DFT-r2SCAN gives MnAu3Zn4 (C2/m) a Fermi-level density of states of 0.27 per eV per atom.
r²SCAN+rVV10 predicts that Ba6Sb3O (Cmc21, No. 36) has a Fermi-level density of states of 0.25 per eV per atom.
DFT-r2SCAN gives SrCu4Al2 (I4/mcm, No. 140) a Fermi-level density of states of 0.42 per eV per atom.
r²SCAN+rVV10 gives Hf3Te4S2 (P3m1, No. 156) a Fermi-level density of states of 0.11 per eV per atom.
DFT-r2SCAN gives Pd3Au2Zn2 (R-3m, No. 166) a Fermi-level density of states of 0.28 per eV per atom.
DFT-r2SCAN gives ScCoAl (Pnma, No. 62) a Fermi-level density of states of 0.72 per eV per atom.
DFT-r2SCAN gives Zr3Ta2Ga3 (P63/mcm) a Fermi-level density of states of 0.37 per eV per atom.
DFT-r2SCAN gives La3CO2 (P-3m1, No. 164) a Fermi-level density of states of 0.24 per eV per atom.